We ran DFT-r2SCAN on the (100) surface of ScZrS in P4/nmm (3.6 Å film) and found that its density of states N(E) averaged over approximately E_F ± 0.2 eV is 0.843 states/eV per atom.
When intermetallic Ag4Cu in R-3m, #166 is calculated with DFT-r2SCAN, the density of states N(E) averaged over approximately E_F ± 0.2 eV is 0.268 states/eV per atom.